Calculated properties

r²SCAN+D3(BJ) gives Sb₆Se₂Te₇ (C2/m, monoclinic) an E_form of -0.15 eV/atom.

HSE03 predicts that LiBaPrTeO₆ (F-43m, cubic) (remark: doubtful) has a largest local magnetic moment (spin contribution) of 1.985 Bohr magnetons.